Calculations on La4NiO8 (space group Cmmm) with r2SCAN+U yield a volumetric swelling on lithium uptake of 1.3 %, an average Li intercalation voltage of 4.37 V, a decomposition energy after filling with lithium (negative if stable) of -37 meV/atom and a mean lithium binding energy at interstitial sites of 4.37 eV.